Sn2SeBr2 in R-3m by rev-vdW-DF2 => density ρ 5.05 g cm⁻³
CuSb in P63/mmc, no. 194 by GGA-PBEsol => density ρ 8.17 g cm⁻³, density of states at the Fermi level 0.46 per eV per atom